Calculated properties

When Hf₂ZrCo₃Ni₃Ga₃ (No. 44) is calculated with r2SCAN (remark: doubtful: the cells may be in different spin or electronic states, so their differences needn't come from the stated change), the formation energy referenced to the F-43m phases of HfCoNiGa and ZrCoNiGa is -57.98 meV atom⁻¹.